Within r²SCAN, Sr<sub>7</sub>NbSi<sub>2</sub>N<sub>9</sub> (P2<sub>1</sub>/m) is found to have a density-of-states mass of conduction electrons of 0.89 m_e, a CB effective density of states at 300 K of 2.1e+19 per cm³, an energy of the next conduction band above the lowest one of 0.25 eV, a m<sub>h</sub>* of 1.0 m_e, a density of states effective mass of holes of 1.5 m_e and an effective density of states in the valence band at 300 K of 4.7e+19 per cm³.
Within r2SCAN+rVV10, C<sub>16</sub>H<sub>14</sub>ClNO<sub>3</sub>S (P1) is found to have a density-of-states mass of conduction electrons of 7.4 m_e, a CB effective density of states at 300 K of 5e+20 per cm³, an energy of the next conduction band above the lowest one of 1.12 eV, a m<sub>h</sub>* of 19 m_e, a density of states effective mass of holes of 11 m_e and an effective density of states in the valence band at 300 K of 9.4e+20 per cm³.
C<sub>8</sub>H<sub>8</sub>BrClO (P2<sub>1</sub>/c) was studied in r2SCAN+rVV10, where its density-of-states mass of conduction electrons equals 2.4 m_e, its CB effective density of states at 300 K equals 9.5e+19 per cm³, its energy of the next conduction band above the lowest one equals 0.19 eV, its m<sub>h</sub>* equals 20 m_e, its density of states effective mass of holes equals 9.6 m_e and its effective density of states in the valence band at 300 K equals 7.4e+20 per cm³.
Within r2SCAN+rVV10, Tl<sub>2</sub>ReBr<sub>2</sub>Cl<sub>4</sub> (I4/mmm) is found to have a density-of-states mass of conduction electrons of 2.0 m_e, a CB effective density of states at 300 K of 7.2e+19 per cm³, an energy difference from the first conduction band to the next with the same spin of 0.03 eV, a m<sub>h</sub>* of 2.6 m_e, a density of states effective mass of holes of 3.8 m_e and an effective density of states in the valence band at 300 K of 1.8e+20 per cm³.
La2MgHfO6 (P21/c) was studied in r²SCAN, where its density-of-states mass of conduction electrons equals 6.5 m_e, its CB effective density of states at 300 K equals 4.2e+20 per cm³, its energy of the next conduction band above the lowest one equals 0.00 eV, its m<sub>h</sub>* equals 3.3 m_e, its density of states effective mass of holes equals 4.8 m_e and its effective density of states in the valence band at 300 K equals 2.6e+20 per cm³.
Within r²SCAN, BaCeCrN<sub>4</sub> (P2<sub>1</sub>/m) is found to have a density-of-states mass of conduction electrons of 11 m_e, a CB effective density of states at 300 K of 8.8e+20 per cm³, an energy of the next conduction band above the lowest one of 0.00 eV, a m<sub>h</sub>* of 2.6 m_e, a density of states effective mass of holes of 7.2 m_e and an effective density of states in the valence band at 300 K of 4.8e+20 per cm³.
Within r2SCAN+rVV10, C<sub>10</sub>H<sub>10</sub>N<sub>2</sub>NiS<sub>8</sub> (P2<sub>1</sub>/c) is found to have a density-of-states mass of conduction electrons of 5.5 m_e, a CB effective density of states at 300 K of 3.2e+20 per cm³, an energy of the next conduction band above the lowest one of 0.00 eV, a m<sub>h</sub>* of 0.77 m_e, a density of states effective mass of holes of 1.9 m_e and an effective density of states in the valence band at 300 K of 6.6e+19 per cm³.
C<sub>16</sub>H<sub>14</sub>BrNO<sub>2</sub>S<sub>2</sub> (P-1) was studied in r2SCAN+rVV10, where its density-of-states mass of conduction electrons equals 6.8 m_e, its CB effective density of states at 300 K equals 4.5e+20 per cm³, its energy of the next conduction band above the lowest one equals 0.04 eV, its m<sub>h</sub>* equals 7.0 m_e, its density of states effective mass of holes equals 5.4 m_e and its effective density of states in the valence band at 300 K equals 3.1e+20 per cm³.
Sr2PdTeO6 (C2/m) was studied in r²SCAN, where its density-of-states mass of conduction electrons equals 5.9 m_e, its CB effective density of states at 300 K equals 3.6e+20 per cm³, its energy of the next conduction band above the lowest one equals 2.24 eV, its m<sub>h</sub>* equals 3.1 m_e, its density of states effective mass of holes equals 6.7 m_e and its effective density of states in the valence band at 300 K equals 4.3e+20 per cm³.
Rb<sub>2</sub>OsBr<sub>6</sub> (I4/mmm) was studied in r2SCAN+rVV10, where its density-of-states mass of conduction electrons equals 7.4 m_e, its CB effective density of states at 300 K equals 5.1e+20 per cm³, its energy difference from the first conduction band to the next with the same spin equals 0.00 eV, its m<sub>h</sub>* equals 2.1 m_e, its density of states effective mass of holes equals 3.2 m_e and its effective density of states in the valence band at 300 K equals 1.5e+20 per cm³.
Within r²SCAN, CuAl<sub>5</sub>Se<sub>8</sub> (P-42m) is found to have a density-of-states mass of conduction electrons of 0.25 m_e, a CB effective density of states at 300 K of 3.1e+18 per cm³, an energy of the next conduction band above the lowest one of 0.07 eV, a m<sub>h</sub>* of 1.5 m_e, a density of states effective mass of holes of 4.7 m_e and an effective density of states in the valence band at 300 K of 2.6e+20 per cm³.
Na2Cr2SbS6 (C2/m) was studied in r²SCAN, where its density-of-states mass of conduction electrons equals 1.8 m_e, its CB effective density of states at 300 K equals 5.9e+19 per cm³, its energy difference from the first conduction band to the next with the same spin equals 0.71 eV, its energy of the opposite-spin conduction band minimum above the CBM equals 1.27 eV, its m<sub>h</sub>* equals 1.5 m_e and its density of states effective mass of holes equals 3.5 m_e.
KBi<sub>3</sub>O<sub>4</sub>I<sub>2</sub> (Amm2) was studied in r²SCAN, where its density-of-states mass of conduction electrons equals 0.75 m_e, its CB effective density of states at 300 K equals 1.6e+19 per cm³, its energy of the next conduction band above the lowest one equals 0.53 eV, its m<sub>h</sub>* equals 1.1 m_e, its density of states effective mass of holes equals 2.8 m_e and its effective density of states in the valence band at 300 K equals 1.2e+20 per cm³.
TlCr(SO4)2 (C2/m) was studied in r2SCAN+U, where its density-of-states mass of conduction electrons equals 9.6 m_e, its CB effective density of states at 300 K equals 7.4e+20 per cm³, its energy difference from the first conduction band to the next with the same spin equals 0.01 eV, its m<sub>h</sub>* equals 6.4 m_e, its density of states effective mass of holes equals 7.8 m_e and its effective density of states in the valence band at 300 K equals 5.4e+20 per cm³.
Tl<sub>3</sub>TiOF<sub>5</sub> (P1) was studied in r²SCAN, where its density-of-states mass of conduction electrons equals 8.4 m_e, its CB effective density of states at 300 K equals 6.1e+20 per cm³, its energy of the next conduction band above the lowest one equals 0.13 eV, its m<sub>h</sub>* equals 1.9 m_e, its density of states effective mass of holes equals 2.4 m_e and its effective density of states in the valence band at 300 K equals 9.6e+19 per cm³.
triclinic Na<sub>4</sub>P<sub>4</sub>O<sub>12</sub>·4H<sub>2</sub>O was studied in r²SCAN, where its density-of-states mass of conduction electrons equals 0.55 m_e, its CB effective density of states at 300 K equals 1e+19 per cm³, its energy of the next conduction band above the lowest one equals 1.82 eV, its m<sub>h</sub>* equals 22 m_e, its density of states effective mass of holes equals 13 m_e and its effective density of states in the valence band at 300 K equals 1.1e+21 per cm³.
Cm<sub>2</sub>O<sub>3</sub> (P-3m1) was studied in r²SCAN, where its density-of-states mass of conduction electrons equals 0.53 m_e, its CB effective density of states at 300 K equals 9.6e+18 per cm³, its energy difference from the first conduction band to the next with the same spin equals 0.13 eV, its m<sub>h</sub>* equals 3.5 m_e, its density of states effective mass of holes equals 4.7 m_e and its effective density of states in the valence band at 300 K equals 2.6e+20 per cm³.
C15H8Br2N2 (P-1) was studied in r2SCAN+rVV10, where its density-of-states mass of conduction electrons equals 7.8 m_e, its CB effective density of states at 300 K equals 5.5e+20 per cm³, its energy of the next conduction band above the lowest one equals 0.11 eV, its m<sub>h</sub>* equals 6.2 m_e, its density of states effective mass of holes equals 5.4 m_e and its effective density of states in the valence band at 300 K equals 3.2e+20 per cm³.
CrCmO<sub>4</sub> (I4<sub>1</sub>22) was studied in r2SCAN+U, where its density-of-states mass of conduction electrons equals 5.6 m_e, its CB effective density of states at 300 K equals 3.3e+20 per cm³, its energy difference from the first conduction band to the next with the same spin equals 0.10 eV, its energy of the opposite-spin conduction band minimum above the CBM equals 0.75 eV, its m<sub>h</sub>* equals 4.4 m_e and its density of states effective mass of holes equals 8.2 m_e.
Within r2SCAN+rVV10, K<sub>4</sub>Ge(P<sub>2</sub>S<sub>6</sub>)<sub>2</sub> (C2/c) is found to have a density-of-states mass of conduction electrons of 3.4 m_e, a CB effective density of states at 300 K of 1.6e+20 per cm³, an energy of the next conduction band above the lowest one of 0.00 eV, a m<sub>h</sub>* of 3.3 m_e, a density of states effective mass of holes of 4.6 m_e and an effective density of states in the valence band at 300 K of 2.5e+20 per cm³.
Within r²SCAN, RbMgInF<sub>6</sub> (Imma) is found to have a density-of-states mass of conduction electrons of 0.64 m_e, a CB effective density of states at 300 K of 1.3e+19 per cm³, an energy of the next conduction band above the lowest one of 2.56 eV, a m<sub>h</sub>* of 6.7 m_e, a density of states effective mass of holes of 9.1 m_e and an effective density of states in the valence band at 300 K of 6.9e+20 per cm³.
Na<sub>2</sub>CaZrO<sub>4</sub> (P2/m) was studied in r²SCAN, where its density-of-states mass of conduction electrons equals 1.7 m_e, its CB effective density of states at 300 K equals 5.5e+19 per cm³, its energy of the next conduction band above the lowest one equals 1.05 eV, its m<sub>h</sub>* equals 1.7 m_e, its density of states effective mass of holes equals 2.8 m_e and its effective density of states in the valence band at 300 K equals 1.2e+20 per cm³.
Hg<sub>6</sub>Ge<sub>2</sub>O<sub>7</sub> (C2/m) was studied in r²SCAN, where its density-of-states mass of conduction electrons equals 1.8 m_e, its CB effective density of states at 300 K equals 6.1e+19 per cm³, its energy of the next conduction band above the lowest one equals 0.91 eV, its m<sub>h</sub>* equals 1.3 m_e, its density of states effective mass of holes equals 4.1 m_e and its effective density of states in the valence band at 300 K equals 2.1e+20 per cm³.
NaCaAlF6·H2O (P21/c) was studied in r²SCAN, where its density-of-states mass of conduction electrons equals 0.55 m_e, its CB effective density of states at 300 K equals 1e+19 per cm³, its energy of the next conduction band above the lowest one equals 0.39 eV, its m<sub>h</sub>* equals 21 m_e, its density of states effective mass of holes equals 14 m_e and its effective density of states in the valence band at 300 K equals 1.3e+21 per cm³.
Within r²SCAN, Mg3HgO4 (Pmn21) is found to have a density-of-states mass of conduction electrons of 0.33 m_e, a CB effective density of states at 300 K of 4.8e+18 per cm³, an energy of the next conduction band above the lowest one of 2.14 eV, a m<sub>h</sub>* of 2.0 m_e, a density of states effective mass of holes of 7.4 m_e and an effective density of states in the valence band at 300 K of 5e+20 per cm³.
Sr<sub>3</sub>Ca<sub>3</sub>As<sub>4</sub>P<sub>2</sub> (P-62m) was studied in r2SCAN+rVV10, where its density-of-states mass of conduction electrons equals 0.57 m_e, its CB effective density of states at 300 K equals 1.1e+19 per cm³, its energy of the next conduction band above the lowest one equals 0.25 eV, its m<sub>h</sub>* equals 0.58 m_e, its density of states effective mass of holes equals 0.91 m_e and its effective density of states in the valence band at 300 K equals 2.2e+19 per cm³.
Within r²SCAN, SrZnPdF<sub>6</sub> (P312) is found to have a density-of-states mass of conduction electrons of 15 m_e, a CB effective density of states at 300 K of 1.5e+21 per cm³, an energy difference from the first conduction band to the next with the same spin of 0.00 eV, an energy of the opposite-spin conduction band minimum above the CBM of 1.75 eV, a m<sub>h</sub>* of 15 m_e and a density of states effective mass of holes of 9.9 m_e.
K<sub>2</sub>PbIn<sub>2</sub>O<sub>6</sub> (C2/m) was studied in r²SCAN, where its density-of-states mass of conduction electrons equals 0.41 m_e, its CB effective density of states at 300 K equals 6.5e+18 per cm³, its energy of the next conduction band above the lowest one equals 3.37 eV, its m<sub>h</sub>* equals 4.1 m_e, its density of states effective mass of holes equals 9.8 m_e and its effective density of states in the valence band at 300 K equals 7.7e+20 per cm³.
K<sub>2</sub>UTiN<sub>4</sub> (P2/m) was studied in r²SCAN, where its density-of-states mass of conduction electrons equals 2.3 m_e, its CB effective density of states at 300 K equals 8.6e+19 per cm³, its energy of the next conduction band above the lowest one equals 0.57 eV, its m<sub>h</sub>* equals 1.1 m_e, its density of states effective mass of holes equals 1.2 m_e and its effective density of states in the valence band at 300 K equals 3.5e+19 per cm³.
cubic PbHfO3 (Pm-3m) was studied in r²SCAN, where its density-of-states mass of conduction electrons equals 0.63 m_e, its CB effective density of states at 300 K equals 1.3e+19 per cm³, its energy of the next conduction band above the lowest one equals 1.84 eV, its m<sub>h</sub>* equals 1.4 m_e, its density of states effective mass of holes equals 4.5 m_e and its effective density of states in the valence band at 300 K equals 2.4e+20 per cm³.
C<sub>18</sub>H<sub>10</sub>N<sub>2</sub>O<sub>2</sub>S<sub>2</sub> (Cc) was studied in r2SCAN+rVV10, where its density-of-states mass of conduction electrons equals 9.2 m_e, its CB effective density of states at 300 K equals 7e+20 per cm³, its energy of the next conduction band above the lowest one equals 0.00 eV, its m<sub>h</sub>* equals 9.6 m_e, its density of states effective mass of holes equals 8.7 m_e and its effective density of states in the valence band at 300 K equals 6.4e+20 per cm³.
Within r²SCAN, MgGeIrO<sub>6</sub> (P-31c) is found to have a density-of-states mass of conduction electrons of 2.3 m_e, a CB effective density of states at 300 K of 8.6e+19 per cm³, an energy difference from the first conduction band to the next with the same spin of 0.00 eV, a m<sub>h</sub>* of 3.1 m_e, a density of states effective mass of holes of 5.0 m_e and an effective density of states in the valence band at 300 K of 2.8e+20 per cm³.